* Sr$_{3}$As$_{2}$(0 1 0) surface in Immm, #71, 8.9 Å film: sX-LDA ionization potential 3.34 eV
* Hf2S3Se in Pm, sheet, 2 layers: optB88-vdW (remark: doubtful) ionization potential 6.24 eV
* LiNaTe(1 0 0) surface in P4/nmm, #129, 9.0 Å film: rMS-RPBEl ionization potential 4.47 eV
* BeP$_{2}$(0 0 1) surface in P4$_{1}$2$_{1}$2, #92, 17.0 Å film: HSEsol ionization potential 5.91 eV
* GeSiC$_{2}$(1 0 0) surface in Ama2, #40, 7.9 Å film: PBEsol ionization potential 4.70 eV
* Zn$_{2}$CdSe$_{2}$Te(11$\bar{2}$0) surface in P3m1, #156, 6.3 Å film: HSE06 ionization potential 6.09 eV
* Pb$_{7}$S$_{2}$Se$_{2}$Te$_{3}$(1 1 0) surface in P$\bar{1}$, #2, 8.5 Å film: HSE06 ionization potential 5.01 eV
* K3F2Br in Immm, (100) surface, 12.8 Å film: HSE12 ionization potential 6.04 eV